{"compound": "rhombohedral NaCaI3", "space_group": "#161", "system": "temperature: 300", "method": "r²SCAN", "lattice thermal conductivity in its best direction at 300 K by the Boltzmann equation in r2SCAN [W/(m K)]": 0.85, "mean lattice thermal conductivity with one isotope of each element at 300 K by the Boltzmann equation in r2SCAN [W/(m K)]": 0.71, "share of the heat-carrying phonons' scattering that is by four-phonon collisions at 300 K by the Boltzmann equation in r2SCAN [%]": 17.0, "free path beyond which half of the heat is carried at 300 K by the Boltzmann equation in r2SCAN [nm]": 18.6, "lattice thermal conductivity along a at 300 K by the Boltzmann equation in r2SCAN [W/(m K)]": 0.63, "lattice thermal conductivity along b at 300 K by the Boltzmann equation in r2SCAN [W/(m K)]": 0.63}
{"compound": "orthorhombic RhCuSi", "space_group": "#62", "method": "r²SCAN", "net magnetic moment [μB per atom]": 0.0}
{"compound": "tetragonal Sc5PS4", "space_group": "#87", "method": "PBEsol", "resistivity at 300 K of a square wire 8 nm wide [μΩ cm]": 27.3}
{"compound": "monoclinic Na3AgAu2Se3", "space_group": "#12", "method": "r2SCANh", "computed least direct gap [eV]": 2.96, "computed band gap with spin-orbit coupling [eV]": 2.73, "density [g/cm³]": 5.61, "energy above competing phases [meV/atom]": 27}
{"compound": "monoclinic Mn3FeRh6", "space_group": "#8", "method": "r²SCAN", "formation energy [eV per atom]": -0.2}
{"compound": "PdCl2", "space_group": "P21/c", "experimental value": "PdCl2 (phase not stated): formation enthalpy = -0.5925 eV/atom (298 K)", "method": "r²SCAN", "formation energy [eV per atom]": -0.7}
{"compound": "Mo2N", "space_group": "P63/mmc", "experimental value": "Mo2N (phase not stated): density = 9.46 g/cm³", "method": "r²SCAN", "density [g/cm³]": 9.48, "energy above competing phases [meV/atom]": 19, "cohesive energy [eV/atom]": 5.69, "states at Fermi level [per eV per atom]": 0.80}
{"compound": "rhombohedral CaDy14SnS24", "space_group": "#146", "method": "r²SCAN", "density [g/cm³]": 5.29}